Calculated properties

[HLE17] Ca2MgO8V2 (R-3m, #166): median of the optical transition energies = 6.878 eV
[evGW0@PBEsol] CrInO6Sc (Fmm2, #42): median of the optical transition energies = 8.411 eV
[hybrid DFT (HSE06)] HgO14V4Zn3 (C2, #5): median of the optical transition energies = 7.267 eV
[hybrid DFT (HSE06)] CdLi8N4Zn (P2/m, #10): median of the optical transition energies = 5.447 eV
[TPSSh] F4H2Sr (Fddd, #70): median of the optical transition energies = 18.51 eV
[DFT (r2SCAN)] MgO4S (I-4, #82): median of the optical transition energies = 13.66 eV
[LAK] AlGaInN3 (Cc, #9): median of the optical transition energies = 7.992 eV
[DFT-PBEsol] GeHf3O8 (P2, #3): median of the optical transition energies = 8.815 eV, E_mix (ref. GeO2 and HfO2, both Pbcn) = 24.93 meV atom⁻¹
[hybrid DFT (HSE06)] Ca3Mo2O10Pb (Pmm2, #25): median of the optical transition energies = 8.431 eV
[DFT-PBEsol] Cu3LiTe4Ti (P-43m, #215): median of the optical transition energies = 3.257 eV
[AK13] Cd4Se5Zn (I-4, #82): median of the optical transition energies = 6.029 eV
[hybrid DFT (HSE06)] NbO8Sc2Ta (P2, #3): median of the optical transition energies = 9.027 eV
[DFT-PBEsol] rock-salt MgO: median of the optical transition energies = 11.08 eV
[PBE0] I4PSb3Zn4 (Cm, #8): median of the optical transition energies = 5.524 eV
[hybrid DFT (HSE06)] Se3Sr (P-42_1m, #113): median of the optical transition energies = 5.276 eV
[DFT-PBEsol] Ba3O3S2Si (R3m, #160): median of the optical transition energies = 6.891 eV
[hybrid DFT (HSE06)] CdSe4Zn3 (Amm2, #38): median of the optical transition energies = 6.442 eV, E_mix (ref. ZnSe and CdSe, both P42/mnm) = 14.18 meV atom⁻¹
[DFT-PBEsol] AlAsGa5N5 (P3, #143), In_Ga defect (site 3 of 3), 20% In: median of the optical transition energies = 5.625 eV
[B3LYP] Cu2SSeSr2Te4Y2 (Amm2, #38): median of the optical transition energies = 5.721 eV
[r²SCAN+D3(BJ)] Ag2SSnTe2 (Cmc2_1, #36): median of the optical transition energies = 3.291 eV
[DD-RSH-CAM] O8Sr3Ta2 (R-3m, #166): median of the optical transition energies = 12.08 eV
[HSEsol] Si2Sb2Te3S3 (P1): median of the optical transition energies = 3.243 eV
[DFT-PBEsol] Cd2NbO7Ta (Cm, #8): median of the optical transition energies = 7.563 eV, E_mix (ref. Cd2Nb2O7 and Cd2Ta2O7, both C2/m) = -0.475 meV atom⁻¹
[hybrid DFT (HSE06)] ZnMoO4 (C2/c): median of the optical transition energies = 7.556 eV
[M11] O6SSe2Yb6 (P-31m, #162): median of the optical transition energies = 13.16 eV
[mBJ] O8ScTa2Y (P2, #3): median of the optical transition energies = 9.471 eV
[SCAN] GeN2OSi (Cc, #9): median of the optical transition energies = 10.52 eV
[DFT (r2SCAN)] ramsdellite O2Ti (Pnma, #62): median of the optical transition energies = 6.066 eV
[hybrid DFT (HSE06)] InLiMg2Se4 (Ama2, #40): median of the optical transition energies = 6.818 eV
[DFT (r2SCAN)] Lu4O3STe3 (C2, #5) (remark: doubtful: the k-mesh, or the interpolation on it, may be too coarse): median of the optical transition energies = 1.967 eV
[M08-HX] Ag2B2Se3Te (P1, #1): median of the optical transition energies = 7.606 eV
[DFT (r2SCAN)] Ag3CuTe4Ti (I222, #23): median of the optical transition energies = 3.112 eV, E_mix (ref. Cu4TiTe4 and Ag4TiTe4, both I-42m) = -12.03 meV atom⁻¹